Calculated properties

At the RPBE//PBE0-D3(BJ) level, the gas-phase reaction Al(iPr-amd)Cl2 → AlHCl2 + CH3CH(CH3)NC(CH3)NC(CH3)CH3 (iPr-amd: N,N'-diisopropylacetamidinate) (remark: the same calculation in ωB97M-V missed its lab check on main-group barriers; the saddle lies below the separated products; a bond opens before this saddle, over an unknown barrier) shows an Eyring activation enthalpy at 298 K (single step) of 173.8 kJ mol⁻¹.
According to ωB97M-V//ωB97X-D3(BJ), the gas-phase reaction Hf(N(CH3)2)4 + SiH3NHSiH3 → Hf(N(SiH3)2)(N(CH3)2)3 + HN(CH3)2 (second reactant: a molecular model of an imide bridge; surface modeled: silicon nitride) (remark: not checked against measurements) has an enthalpy of the singlet transition state relative to the separated reactants at 298 K of -13.5 kJ mol⁻¹.
According to PBE0-D3(BJ), the gas-phase reaction SnH3(tBu) → SnH4 + Me2C=CH2 (remark: not checked against measurements) has a one-step enthalpy of the transition state relative to the reactants at 298 K of 328.6 kJ mol⁻¹ and a Δ‡S (one step, 298 K, 1 bar) of 3 J/(mol K).
At the PW6B95-D3(BJ)//ωB97X-D3(BJ) level, the gas-phase reaction Zn(CH3)2 + CH3OH → Zn(CH3O)(CH3) + CH4 (remark: the same calculation in ωB97M-V missed its lab check on activation energies) shows an enthalpy of the singlet transition state relative to the separated reactants at 298 K of 67.2 kJ mol⁻¹.
At the PW6B95-D3(BJ)//ωB97X-D3(BJ) level, the oxidative addition reaction PtCl2(CO)2 + SiH4 → PtH(SiH3)Cl2(CO)2 in the gas phase (remark: the same calculation in ωB97M-V missed its lab check on activation energies) shows an enthalpy of the singlet transition state relative to the separated reactants at 298 K of 91.2 kJ mol⁻¹.
At the CCSD(T)//PBE0-D3(BJ) level, the gas-phase reaction VO(OiPr)3 + HF → VOF(OiPr)2 + iPrOH (remark: not checked against measurements; the barrier from the reactants' complex may be much higher) shows a ΔH‡ (298 K), one step, relative to separated reactants of 17.3 kJ mol⁻¹.
According to r²SCAN-D4//ωB97X-D3(BJ), the gas-phase reaction HN(CH3)2 + Si(NH2)4 → NH3 + Si(NH2)3(N(CH3)2) (second reactant: a molecular model of an amino group; surface modeled: silicon nitride) (remark: not checked against measurements; part of the path wasn't followed, so the barrier may be higher) has an enthalpy of the singlet transition state relative to the separated reactants at 298 K of 90.1 kJ mol⁻¹.
At the PBE0-D3(BJ)//ωB97X-D3(BJ) level, the gas-phase abstraction Pt(CH3)2(cod) + H → Pt(CH2)(CH3)(cod) + H2 (cod: 1,5-cyclooctadiene) (remark: the same calculation in ωB97M-V missed its lab check on activation energies) shows a doublet TS enthalpy relative to isolated reactants (T = 298 K) of 9.0 kJ mol⁻¹.